Calculated properties

## gaseous EtCpH, name: 1-ethylcyclopentadiene
binary-encounter-Bethe (BEB) theory on Hartree-Fock orbitals with an ωB97M-V threshold results
remark: not checked against measurements
total electron impact ionisation cross-section at 10 eV: 0.475 Å²
total electron impact ionisation cross-section at 12 eV: 1.03 Å²
total electron impact ionisation cross-section at 15 eV: 2.40 Å²
total electron impact ionisation cross-section at 20 eV: 5.79 Å²
total electron impact ionisation cross-section at 30 eV: 11.0 Å²
total electron impact ionisation cross-section at 50 eV: 15.5 Å²

## CCH₂CH₂CH(O)CHC* → CCHCH₂CH(O)CHC* + H* on W(110)
optB88-vdW//rev-vdW-DF2 results
remark: the same calculation in rev-vdW-DF2 missed its lab check
forward activation barrier from the adsorbed reactant: 0.43 eV

## formation of the AsH₂⁺/Br⁻ ion pair in electron collisions with free AsH₂Br molecules
ωB97M-V//ωB97X-D3(BJ) results
remark: not checked against measurements
reaction threshold energy from thermochemistry at 0 K: 8.60 eV

## amorphous In-Ga-Zn oxide (In:Ga:Zn = 1:3:2), Ga atom (with a share of the trapped electrons; neighbours O at 1.89, 1.92 and 1.94 Å; nearest metal Zn at 2.38 Å; 3.25 Å from the defect) at interstitial H (charge -1; as a hydroxyl; nearest metals Zn at 2.4 Å, Zn at 2.5 Å, Ga at 2.5 Å, Zn at 2.8 Å and In at 3.1 Å)
r2SCAN results
remark: a learned potential made the glass; metals trap two of the electrons, and in HSE06 such forms are almost never as stable as charge +1; includes a lasting rearrangement of the glass
s-electron gain inside the atomic sphere vs. the same atom with no defect: 0.16

## gas-phase reaction ReO₂H⁻ → ReO₂ + H⁻
ωB97M-V//ωB97X-D3(BJ) results
remark: not checked against measurements
dissociation energy at 0 K: 5.16 eV

## m-ZrO₂, Liᵢ, in the lowest form on its migration path
PBEsol results
remark: a rival form or path lies close; not checked against measurements
relaxation volume for q = +1, E_F at the VBM: 2.1 Å3
defect relaxation volume in charge state +1 at E_F = E_CBM: 3.1 Å3

## non-crystalline In–Ga–Zn oxide with [In]:[Ga]:[Zn] = 1:3:6, Zn atom (bonded to 4 O at 1.90 to 2.14 Å), defect-free, quenched sample 4
LAK on r2SCAN geometries results
remark: such values missed their lab check; a learned potential made the glass
⁶⁷Zn C_Q: 27.4 MHz

## clean Mo(110), ordered monolayer of the phosphonic acid C11H23O3P (R-PO(OH)2 → RPO3H* + ½ H2, R = undec-10-enyl)
r2SCAN+rVV10 on rev-vdW-DF2 geometries results
remark: this kind of calculation missed its lab check
surface coverage that minimizes the energy per molecule (out of 3.58, 4.09 and 4.77): 4.77 molecules/nm²

## wurtzite GaN co-doped with Li (12.5% of cation sites) and Ta (12.5% of cation sites), stress-free, one quasi-random Ga36Li6Ta6N48 cell
HSE06 results
remark: not checked against measurements
piezoelectrically stiffened longitudinal sound velocity along the c axis: 5.80 km s⁻¹

## SrTiO₃ (perovskite, 4 f.u. cell, 1 La in place of Sr, 1 Al in place of Ti), lowest arrangement found, (001) film clamped to the lattice of SrRuO3, space group P1, pseudocubic axes a ≤ b
PBEsol results
remark: the same calculation in PBEsol on the r2SCAN+rVV10 structure missed its lab check; for one orientation of the dopants
ε_∞ along a: 5.71
bb component of the electronic dielectric tensor: 5.62
ε_∞ along c: 5.71

## loss of Br⁺ from gas-phase POBr₂⁺ leaving neutral POBr
ωB97M-V//ωB97X-D3(BJ) results
remark: not checked against measurements
dissociation energy at 0 K: 4.04 eV

## WOI₂* on Si-terminated t-WSi₂(112)
detailed balance with unit sticking on optB88-vdW//rev-vdW-DF2 results
remark: the same calculation in rev-vdW-DF2 missed its lab check on binding energies; the surface itself rearranges; some starts fell apart, so it may be short-lived
log10 of the rate constant for desorption in s⁻¹ at 200 °C: -29.0
log10 of the rate constant for desorption in s⁻¹ at 300 °C: -20.6
log10 of the rate constant for desorption in s⁻¹ at 400 °C: -14.7